Computed values

Hf2TiMoN2 (010) [Amm2] (film thickness 14.9 Å) was studied in DFT-HSE06 (remark: doubtful: it includes the strain energy of another functional's geometry), where its surface formation energy equals 2.6 J/m2.

Within SCAN+rVV10, the (010) surface of MgY2Te4 [C2/m] (8.5 Å film) (remark: doubtful: it includes the strain energy of another functional's geometry) is found to have a surface formation energy of 0.6 J/m2.

Ag3Cu (11-20) [R-3m] (film thickness 12.7 Å) was studied in r2SCAN+SOC (remark: doubtful: it includes the strain energy of another functional's geometry), where its surface formation energy equals 1.1 J/m2.

LaRhIn2 (001) [Cmcm] (film thickness 11.9 Å) was studied in HISS (remark: doubtful: it includes the strain energy of another functional's geometry), where its surface formation energy equals 1.3 J/m2.

Within DFT-r2SCAN, BaWN3 (010) [C2/m] (film thickness 7.7 Å) is found to have a surface formation energy of 0.7 J/m2.

Within DFT-r2SCAN, the (010) surface of Al2AsSb [Pmc21] (21.7 Å film) is found to have a surface formation energy of 0.6 J/m2.

Within PET-OMat-S (machine-learned potential), Nb2CrMn (110) [Fm-3m] (film thickness 8.6 Å) is found to have a surface formation energy of 2.4 J/m2.

The (110) surface of Hf3Au5 [P4/mmm] (4.9 Å film) was studied in MACE-MPA-0 (machine-learned potential), where its surface formation energy equals 1.1 J/m2.

Within rigid-ion Morse (force field), CaZrO3 (11-20) [R3c] (film thickness 8.4 Å) is found to have a surface formation energy of 1.9 J/m2.

Within mBEEF, Sc2Pt2Ga (100) [Immm] (film thickness 8.5 Å) (remark: doubtful: it includes the strain energy of another functional's geometry) is found to have a surface formation energy of 1.6 J/m2.

GeSc2Te4 (100) [I-4m2] (film thickness 5.8 Å) was studied in DFT (LDA) (remark: doubtful: it includes the strain energy of another functional's geometry), where its surface formation energy equals 0.3 J/m2.

Within BEEF-vdW, Mg3Ag2Ga4Al2 (10-10) [P-3m1] (film thickness 7.6 Å) (remark: doubtful: it includes the strain energy of another functional's geometry) is found to have a surface formation energy of 0.8 J/m2.

PdAu2Cu2Zn2 (001) [C2/m] (film thickness 6.3 Å) was studied in r2SCAN+SOC (remark: doubtful: it includes the strain energy of another functional's geometry), where its surface formation energy equals 1.5 J/m2.

The (001) surface of Nb2O2F3 [C2/c] (5.4 Å film) was studied in DFT-PBEsol, where its surface formation energy equals 1.1 J/m2.

Within PET-OMat-S (machine-learned potential), the (010) surface of Nb2WTiO8 [Cmmm] (10.3 Å film) is found to have a surface formation energy of 0.6 J/m2.

Within vdW-DF2, SrV2O6 (001) [C2/c] (film thickness 11.2 Å) (remark: doubtful: it includes the strain energy of another functional's geometry) is found to have a surface formation energy of 0.4 J/m2.